[DFT-r2SCAN] Ar impurity at the Sigma 3 (111) symmetric tilt boundary about [1-10] in bcc Mo, energetically preferred interstitial position, 0.69 nm² of boundary area per solute atom (remark: this method missed its lab check): E_seg relative to a substitutional site in bulk Mo (negative if bound) = -0.75 eV
[DFT-r2SCAN] Mn at the Mo/TaN coincidence phase boundary, (110) plane of Mo against the N-terminated (0001) plane of WC-type TaN, solute at the most open of the Mo sites, 1.05 nm² of interface per solute, matching 15:14 surface unit cells, rotated 0.4°, TaN at 1.4% and -0.7% strain (remark: not checked against measurements; an idealized interface, with no sites tried inside the TaN): E_seg relative to a substitutional site in bulk Mo (negative if bound) = -0.02 eV
[RPBE] Zr at the coincidence interface of Mo(110) with Ti-terminated TiN(111), one solute atom per 0.98 nm², matched at 14:13 surface cells, rotated by 0.8°, TiN strained by 0.2% and -2.7% (remark: not checked against measurements; an idealized interface, with no sites tried inside the TiN): min E_seg vs. substitutional solute in bulk Mo (E_seg < 0: segregation favored) = 0.13 eV